DFT results

## In-Ga-O in the amorphous phase (In:Ga at. ratio 2:1), In atom (bonded to 5 O at 2.09 to 2.21 Å), quenched sample no. 7, free of defects
r²SCAN with semicore states results
remark: such values missed their lab check, which had only other elements; a learned potential made the glass; the sign means little, as η is near 1
quadrupole coupling C_Q of ¹¹⁵In: -217 MHz